First-principles data

r2SCAN+rVV10, for the best-conducting or the mean polarisation gives Ga2TaO3 (space group P-31m) a lowest plasmon excitation energy (polarization-averaged or polarized along the best-conducting direction) of 4.20 eV. TASK predicts that CaBeAlCN (space group P3m1) has a theoretical bandgap energy of 1.06 eV.